We ran LDA on ordered Ba0.5Sr0.5F (space group R-3m, no. 166) and found that its average volume per atom is 26 Å³/atom.

We ran PBEsol on AuGeP2 (space group I-42d, no. 122) and found that its elastic stiffness coefficient c33 is 111.3 GPa, its elastic stiffness coefficient c44 is 20.26 GPa and its νH is 0.413.

We ran PBEsol on HfNbInAl (space group P4mm) and found that its calculated electronic band gap is 0.0 eV.

When ZnWO4 (zinc tungsten oxide) (space group P2/c, no. 13) (+2.4% [001] uniaxial strain, lateral dimensions fixed) is calculated with r2SCAN, the lowest ω_opt(Γ) (< 0 if imaginary) is 79.36 cm-1, the mean clamped-ion dielectric constant is 4.883 and the static refractive index n(0) averaged over directions is 2.210. Experimentally, unstrained ZnWO4 (P2/c) has a refractive index of 2.2.

We ran HSE06 on the Sr-Pd-In compound Sr2Pd3In (space group R-3m, no. 166) (constrained to the Ca2Pd3In lattice) and found that its calculated electronic band gap is 0.0 eV.

We ran PBEsol on Mg2LaZn4 (space group I4/mmm) and found that its formation energy per atom is -0.2 eV atom⁻¹.

When Sr2Pd (space group I4/mmm) is calculated with LDA, the average volume per atom is 32 Å³/atom.

When SrIn2H2 (strontium indium hydride) (space group P-3m1, no. 164) is calculated with PET-OMat-S (machine-learned potential), the average volume per atom is 20 Å³/atom.

We ran PBEsol on CaCd2Ga2N4 (calcium cadmium gallium nitride) (space group Cm, no. 8) and found that its calculated electronic band gap is 0.2 eV.

We ran r2SCAN on BaThF6 (space group Fm-3m) and found that its static k value is 5.

When AuInTe2 (gold indium telluride) (space group I-42d, no. 122) (constrained to the AgInTe2 lattice) is calculated with HSE06, the calculated electronic band gap is 0.0 eV.

When BaSrCu2Ga2 (space group P-3m1) is calculated with PBEsol, the lowest ω_opt(Γ) (< 0 if imaginary) is 56.91 cm-1, the basal-plane resistivity due to electron-phonon scattering at room temperature is 30.91 μΩ cm, the phonon contribution to the c-axis resistivity at room temperature is 65.39 μΩ cm, the electron-phonon coupling constant λ is 0.629 and the mean free path of electrons at room temperature is 3.933 nm.

We ran PBEsol on Mn3CuN (manganese copper nitride) (space group P-4m2, no. 115) (constrained to the Mn3GaN lattice) and found that its ⟨dNN⟩ is 2.011 angstrom and its mean Cu-site bond distance (CN = 12) is 2.644 angstrom.

We ran PBEsol on the Cu-Au-Al compound Cu3AuAl4 (space group P4/mmm, no. 123) (constrained to the Rh3AuAl4 lattice) and found that its DOS within ~0.2 eV of EF is 0.293 states/eV per atom.

When HfPbGe2O8 (space group Pmmm) is calculated with PBEsol, the electron effective mass is 0.19 m_e.

When ordered Ti3In0.5Ga0.5 (space group P-6m2, no. 187) is calculated with LDA, the formation energy per atom is -0.3 eV atom⁻¹.

When InSnSb (indium tin antimonide) (space group P63mc, no. 186) (-2.4% [0001] uniaxial strain) is calculated with r2SCAN, the lowest ω_opt(Γ) (< 0 if imaginary) is 47.63 cm-1.

When the Ti-Nb-Mo compound TiNb2Mo (space group F-43m, no. 216) is calculated with AM05, the DOS within ~0.2 eV of EF is 1.528 states/eV per atom and the Fermi velocity averaged over the Fermi surface is 4.379 10⁵ m/s.

We ran HLE17 on BeCdGeS3O (space group P1) (+2% biaxial strain in the (010) plane, other dimensions held) and found that its calculated smallest direct gap is 2.449 eV.

We ran r2SCAN+D4 on AlB4N5 (space group Imm2, no. 44) (+2% (001) biaxial strain) and found that its calculated smallest direct gap is 3.792 eV.

We ran rMS-RPBEl on ordered Mg0.25Cd0.25Zn0.5S (space group I-42m, no. 121) (+1.5% [110] uniaxial strain) and found that its calculated smallest direct gap is 2.402 eV.

We ran PET-MAD-S 1.6 (machine-learned potential) on CuAsSe (space group P-3m1, no. 164) and found that its lowest ω_opt(Γ) (< 0 if imaginary) is 41.16 cm-1.

When Ca2ThS4 (calcium thorium sulfide) (space group Cmmm, no. 65) (-1.5% [001] uniaxial strain) is calculated with PBE0+SOC, the calculated electronic band gap is 4.0 eV.

We ran PET-MAD-S 1.6+D3(BJ) (machine-learned potential) on NaIBr6 (space group R-3, no. 148) and found that its Hill-averaged shear modulus GH is 7.70 GPa, its Young's modulus (Voigt–Reuss–Hill average) is 20.05 GPa, its elastic stiffness coefficient c11 is 28.59 GPa, its elastic stiffness coefficient c12 is 10.31 GPa, its elastic stiffness coefficient c13 is 11.45 GPa and its elastic stiffness coefficient c33 is 28.10 GPa.

We ran PBEsol on LiIrSe2 (lithium iridium selenide) (space group R-3m, no. 166) (remark: doubtful: two programs disagree under PBEsol) and found that its static k value is 37.

We ran PET-OMat-S (machine-learned potential) on ordered Hf0.5Zr2.5N (space group C2, no. 5) and found that its average volume per atom is 18 Å³/atom.

We ran LDA on PtLiAgSb (platinum lithium silver antimonide) (space group F-43m, no. 216) (remark: doubtful: it includes the strain energy of another functional's geometry) and found that its formation energy per atom is -0.4 eV atom⁻¹.

When the Sc-Au-Al compound Sc2AuAl3 (space group Pmm2, no. 25) is calculated with PBEsol, the incompressibility is 98 GPa.

When CaBiTe3 (space group C2/m) is calculated with PET-OMAD-S (machine-learned potential) (remark: doubtful: it relaxed to a cell whose proportions differ from the given one's by over 8%), the incompressibility is 25 GPa.

We ran HSE06 on La2Co4Bi3As (lanthanum cobalt bismuth arsenide) (space group Amm2, no. 38) (remark: doubtful: the cell isn't fully relaxed) and found that its magnetic moment is 0.7 μ_B/atom.

When 3R-MoSe2 (space group R3m) (-3% uniaxial strain along [11-20], other dimensions held) is calculated with GFN1-xTB (tight binding) (remark: doubtful: it relaxed to a cell whose proportions differ from the given one's by over 8%), the lowest ω_opt(Γ) (< 0 if imaginary) is 131.7 cm-1.

When Zr2AgAl (space group Pmmm) is calculated with PBEsol (remark: doubtful), the Drude plasma energy ħω_p averaged over directions is 5.143 eV.